DFT results

When NbNi₂Pd (I4/mmm) is calculated with r2SCAN+rVV10, the elastic shear modulus is 90 GPa and the tensile modulus is 240 GPa.
When CSiTa₂ (P6₃/mmc) is calculated with r2SCAN, the elastic shear modulus is 120 GPa and the tensile modulus is 309 GPa.
We ran r2SCAN on Cl₅Cs₃Zn (I4/mcm) and found that its elastic shear modulus is 8 GPa and its tensile modulus is 20 GPa.
We ran r2SCAN+U on Mg4NiMn2FeO8 (I4/mmm) and found that its elastic shear modulus is 100 GPa and its tensile modulus is 250 GPa.
We ran r2SCAN+rVV10 on Ga₃La₈N₁₂Tl (P1̄) and found that its elastic shear modulus is 62 GPa and its tensile modulus is 159 GPa.
When Ni₅O₈ (R3̄m) is calculated with r2SCAN+U+rVV10, the elastic shear modulus is 77 GPa and the tensile modulus is 193 GPa.
We ran r2SCAN on HfN₂TeZr₂ (P6₃/mmc) and found that its elastic shear modulus is 107 GPa and its tensile modulus is 268 GPa.
When C₄Si₃Ti (R3m) is calculated with r2SCAN, the elastic shear modulus is 134 GPa and the tensile modulus is 334 GPa.
We ran r2SCAN on samarium niobate (C2/c) and found that its elastic shear modulus is 57 GPa and its tensile modulus is 151 GPa.
We ran r2SCAN on BaHfSi3O9 (P-6c2) and found that its elastic shear modulus is 54 GPa and its tensile modulus is 139 GPa.
When Na12(CN2)5 (C2/m) is calculated with r2SCAN+rVV10, the elastic shear modulus is 19 GPa and the tensile modulus is 49 GPa.
When Hf₂PdTe₄ (P3̄m1) is calculated with r2SCAN+rVV10, the elastic shear modulus is 24 GPa and the tensile modulus is 60 GPa.